Calculated properties

According to r2SCAN+rVV10, NiCp2 adsorbed on bare Rh(111) (coverage 1.01 per nm², intact) (remark: partly dissociated, with a bond stretched by over 18%; the clean slab may have lower forms) has a shortest interfacial Ni-Rh bond, adsorbate Ni to substrate Rh of 2.39 Å, a shortest interfacial C-Rh bond, adsorbate C to substrate Rh of 2.10 Å, a largest change in Ni-C bond length on adsorption of 2.577 Å, a largest C-C bond length change, adsorbed minus free molecule of 0.068 Å and a largest change in C-H bond length on adsorption of 0.022 Å.